First-principles data

H-terminated Si(110) (one H per surface Si atom), one impact of a neutral 25 eV Ar atom, perpendicular incidence, target point 0.1 Å from the highest Si, line 0.91 Å from H lying 1.2 Å above the top and 0.10 Å from Si lying at the top, substrate at 0 K / r2SCAN molecular dynamics (remark: not checked against measurements; one trajectory, not a mean) / kinetic energy of the scattered Ar 0.79 eV / E<sub>out</sub>/E<sub>in</sub> for reflected Ar 3.2 % / exit angle of the scattered Ar from the surface normal 22 ° / scattering angle of reflected Ar relative to the incident direction 158 °